With DFT-r2SCAN, we obtain for RhCuSn4 (I41/amd) a 4d orbital population per Rh atom (occupied states) of 8.5, a barycentre of the filled part of the Rh 4d band referenced to the Fermi energy of -2.77 eV, a 3d orbital population per Cu atom (occupied states) of 9.7, a barycentre of the filled part of the Cu 3d band referenced to the Fermi energy of -3.78 eV, a 5s orbital population per Sn atom (occupied states) of 1.5 and a barycentre of the filled part of the Sn 5s band referenced to the Fermi energy of -7.56 eV.

With DFT-r2SCAN, we obtain for Li3SrTcN3 (R-3) a 4d orbital population per Tc atom (occupied states) of 5.3, a band center ε_4d − E_VBM of occupied Tc states of -4.38 eV, a 2p orbital population per N atom (occupied states) of 4.5 and a band center ε_2p − E_VBM of occupied N states of -3.47 eV.

With DFT-r2SCAN, we obtain for ScV2Al20 (Fd-3m) a 3d orbital population per Sc atom (occupied states) of 2.0, a barycentre of the filled part of the Sc 3d band referenced to the Fermi energy of -2.48 eV, a 3d orbital population per V atom (occupied states) of 4.4, a barycentre of the filled part of the V 3d band referenced to the Fermi energy of -2.13 eV, a 3p orbital population per Al atom (occupied states) of 2.1 and a barycentre of the filled part of the Al 3p band referenced to the Fermi energy of -4.40 eV.

With DFT-r2SCAN, we obtain for Hf2NbAg (P4/mmm) a 5d orbital population per Hf atom (occupied states) of 3.0, a barycentre of the filled part of the Hf 5d band referenced to the Fermi energy of -1.65 eV, a 4d orbital population per Nb atom (occupied states) of 4.5, a barycentre of the filled part of the Nb 4d band referenced to the Fermi energy of -1.47 eV, a 4d orbital population per Ag atom (occupied states) of 9.7 and a barycentre of the filled part of the Ag 4d band referenced to the Fermi energy of -5.50 eV.

Calculations on Sr2Pd2Cu (C2/c) with DFT-r2SCAN yield a 4d orbital population per Pd atom (occupied states) of 9.6, a barycentre of the filled part of the Pd 4d band referenced to the Fermi energy of -2.87 eV, a 3d orbital population per Cu atom (occupied states) of 9.8 and a barycentre of the filled part of the Cu 3d band referenced to the Fermi energy of -2.50 eV.

With DFT-r2SCAN, we obtain for YNi3ZnB (P6/mmm) a 2p orbital population per B atom (occupied states) of 2.8 and a barycentre of the filled part of the B 2p band referenced to the Fermi energy of -4.46 eV.

With DFT-r2SCAN, we obtain for Sr7Pt3 (Pnma) a 5d orbital population per Pt atom (occupied states) of 9.6 and a barycentre of the filled part of the Pt 5d band referenced to the Fermi energy of -2.87 eV.

Calculations on CsHgSbCl6 (P312) with r2SCAN+rVV10 yield a 5p orbital population per Sb atom (occupied states) of 1.9, a 3p orbital population per Cl atom (occupied states) of 5.5 and a band center ε_3p − E_VBM of occupied Cl states of -2.16 eV.

With r2SCAN+rVV10, we obtain for (NH4)2MoO4 (C2/m) a 2p orbital population per O atom (occupied states) of 4.8 and a band center ε_2p − E_VBM of occupied O states of -1.34 eV.

With r2SCAN+rVV10, we obtain for TbSb (terbium antimonide) (Fm-3m) a 5d orbital population per Tb atom (occupied states) of 2.0, a 5s orbital population per Sb atom (occupied states) of 1.5, a barycentre of the filled part of the Sb 5s band referenced to the Fermi energy of -9.09 eV, a 5p orbital population per Sb atom (occupied states) of 3.9 and a barycentre of the filled part of the Sb 5p band referenced to the Fermi energy of -2.23 eV.

With DFT-r2SCAN, we obtain for HfIr4Sn6 (I-42m) a 5d orbital population per Hf atom (occupied states) of 2.7, a barycentre of the filled part of the Hf 5d band referenced to the Fermi energy of -2.89 eV, a 5d orbital population per Ir atom (occupied states) of 8.2, a barycentre of the filled part of the Ir 5d band referenced to the Fermi energy of -3.46 eV, a 5s orbital population per Sn atom (occupied states) of 1.4 and a barycentre of the filled part of the Sn 5s band referenced to the Fermi energy of -8.39 eV.

With DFT-r2SCAN, we obtain for NaCuGa2Se4 (I-4) a 3d orbital population per Cu atom (occupied states) of 9.8, a band center ε_3d − E_VBM of occupied Cu states of -1.24 eV, a 4s orbital population per Ga atom (occupied states) of 1.0, a band center ε_4s − E_VBM of occupied Ga states of -7.48 eV, a 4p orbital population per Ga atom (occupied states) of 1.7 and a 4p orbital population per Se atom (occupied states) of 4.7.